Calculations on Y3AuZn2Al3 [P-62m] with r2SCAN yield an E_form of -0.66 eV/atom.
Calculations on CuCdHgAlSe4 [I-4] with HSE06 yield an E_form of -0.67 eV/atom.